Computed values

Within r2SCAN, β-tricalcium dinitride(10-10) (film thickness 5.3 Å) is found to have a surface energy of 1.28 J/m².
Within HSE06, a (11-20) film of MgCN2 (about 8 Å thick) is found to have an electron affinity of 1.51 eV.
A sheet of CoC4N2H4Cl2 was studied in r2SCAN+rVV10 (remark: doubtful: the cell isn't fully relaxed), where its electron affinity equals 4.33 eV.
Within HSE12s+SOC, AsCuSe<sub>2</sub> (Pnma) is found to have a calculated band gap of 0.99 eV.
Within PBEsol, La4FeNiO8 (C2/m) is found to have a mean distance from Ni to its 4 nearest neighbours of 1.873 Å and a mean distance from Fe to its 4 nearest neighbours of 1.922 Å.
Within HSEsol+SOC, HfZrMoIr (F-43m) is found to have a calculated band gap of 0.00 eV.
A neutral Va<sub>Zr</sub> center in N<sub>3</sub>Ti<sub>2</sub>Zr (I4/mmm) (30-atom simulation cell, with respect to the elemental phases) was studied in PBEsol, where its formation energy equals 3.71 eV.
Within SevenNet-l3i5 (machine-learned potential), AlGa<sub>3</sub>N<sub>3</sub>P (Pm) is found to have a formation energy of -0.43 eV per atom.
Within r2SCAN+rVV10, a Co-for-Pt substitution in AlBiPt₂Zr₂ (Fdd2, #43) (1/8 substitution) is found to have a calculated widest gap near the Fermi level of 1.015 eV and a calculated gap between filled and empty levels of 0.000 eV.
CoFeNiPt(100) (I-4m2) (film thickness 5.5 Å) was studied in r2SCAN, where its surface energy equals 2.43 J/m².
Within PBEsol, Cd<sub>2</sub>MgS<sub>3</sub> (Cc) is found to have a formation energy of -0.88 eV per atom.
Within OFR2, a neutral Mg<sub>i</sub> center in Mg<sub>2</sub>OS (Pmmn) (32-atom host supercell) (remark: doubtful: the moment doesn't fit the electron count, so bands are partly filled on this k-mesh) is found to have a net spin moment of the cell of 0.741 μB and a largest spin moment on one atom of 0.112 μB.
Within TM, a neutral Va<sub>Mo</sub> center in MoNbO<sub>4</sub> (I-4m2) (30-atom host supercell) is found to have a density of states within about 0.4 eV of the Fermi level of 0.435 states/eV per atom.
Within HSE06, the (10-10) surface of YNi2CuGa4 (R-3m) (3.5 Å film) is found to have a calculated band gap of 0.00 eV.
Na6TeSeH2 (Fm-3m) was studied in rVV10, where its bulk modulus equals 27 GPa.
AlPb<sub>2</sub>Ti<sub>5</sub>(100) (I4/mcm) (film thickness 10.6 Å) was studied in optPBE-vdW (remark: doubtful: it includes the strain energy of another functional's geometry), where its surface energy equals 1.46 J/m².
Within PBEsol, a neutral Cu<sub>i</sub> center in AgF<sub>6</sub>Ti (P-1) (32-atom host supercell) (remark: doubtful) is found to have a net spin moment of the cell of 3 μB.
Al<sub>2</sub>AsInP<sub>2</sub>(010) (Cm) (film thickness 10.0 Å) was studied in LDA (remark: doubtful: it includes the strain energy of another functional's geometry), where its surface energy equals 0.90 J/m².
A (10-10) slab of AgCl<sub>6</sub>Tl<sub>2</sub>V (≈12-Å-thick layer with the outermost Cl substituted by F, indices in the ordered crystal's lattice basis) was studied in HISS, where its magnetic moment equals 0.20 μB per atom.
GeTiZr (I4/mmm) was studied in HSE06, where its density of states within about 0.4 eV of the Fermi level equals 0.751 states/eV per atom.
Within r2SCAN, the (11-20) surface of CaZnSbH (R-3m) (8.6 Å film) is found to have a surface energy of 0.52 J/m².
Se<sub>6</sub>TiVZr (Cm) was studied in r2SCAN+D3(BJ)-ATM, where its formation energy equals -1.20 eV per atom.
Within PBEsol, a neutral Va<sub>Ta</sub> center in CaTa<sub>2</sub>O<sub>6</sub> (calcium metatantalate) (C2/m) (36-atom host supercell) is found to have a calculated widest gap near the Fermi level of 3.124 eV and a calculated gap between filled and empty levels of 0.561 eV. When undoped CaTa2O6 (phase not stated) is measured, the band gap is 4.0 eV.
MgLa2VO6 (R-3) was studied in HSE06, where its volume equals 11.8 Å³ per atom.